Simulation summary

crystal, case, functional, top of the slab's occupied states referenced to vacuum after the step once any gaseous product has left [eV], "E_LUMO − E_vac of the slab after reaction, with any gaseous byproduct removed [eV]", "outward dipole moment change Δμ per cell after the reaction step, relative to the surface before it, excluding any gas-phase product [e Å]"
"hydroxylated α-cristobalite SiO2(101) (single silanols, 4.9 OH/nm²)", "reaction O-Ta(NMe2)3(OH)* + H2O → O-Ta(NMe2)2(OH)2* + HNMe2 (co-reactant's ligand exchange; following O-H* + Ta(NMe2)5 → O-Ta(NMe2)4* + HNMe2 and then O-Ta(NMe2)4* + H2O → O-Ta(NMe2)3(OH)* + HNMe2; the grafted Ta is bonded to one O of the surface), computational cell spanning 1.63 nm^2", r²SCAN+rVV10, -5.55, -2.05, -0.31